Calculated properties

BEEF-vdW run on 1T-Te2Zr [#164], +3% uniaxial deformation along [11-20], cell otherwise fixed finished: average DOS within approximately ±0.2 eV of the Fermi level = 0.268 states/eV per atom, average electron speed at the Fermi level = 3.725 10⁵ m/s, strain-induced change in total energy = 5.086 meV per atom, σ_uniaxial (tensile > 0) = 1.759 GPa
r2SCAN+SOC run on CHfW [#157] finished: average DOS within approximately ±0.2 eV of the Fermi level = 0.386 states/eV per atom